First-principles data

Compound  Case  Method  Remark  Result
bcc Mo symmetric tilt Σ9 (221)/[1-10] GB with F solute  one solute atom per 0.89 nm²  r²SCAN  not checked against measurements  free-surface segregation energy from a substitutional site in bulk Mo (negative if bound) (solute left where the cleavage finds it) -5.40 eV
Ni at the Mo(001)/TiN(001) coincidence interface  one solute atom per 0.79 nm², matched at 8:9 surface cells, rotated by 45°, TiN strained by -0.7% and -0.7%  r²SCAN  not checked against measurements; an idealized interface, with no sites tried inside the TiN  free-surface segregation energy from a substitutional site in bulk Mo (negative if bound) (solute on the TiN fracture surface) 1.24 eV